DFT results

| Crystal | Space group | Case | Theory | Remark | Energy ΔE above the bulk crystalline phase (T = 0 K) [eV per atom] | Surface excess energy based on nominal area at 0 K [J/m^2] |
|---|---|---|---|---|---|---|
| RuSi | Pm-3m | unsupported nanowire of diameter 0.55 nm with its axis along [110], made, 8-atom Ru4Si4 repeat unit | PBEsol on rescaled r²SCAN geometries | not checked against measurements | 1.643 | 2.95 |
| TiAl3 | I4/mmm | self-supporting film (orientation (112), thickness 0.69 nm), D022 structure, 3 atomic layers | RPBE on rescaled r²SCAN geometries | not checked against measurements | 0.413 | 1.41 |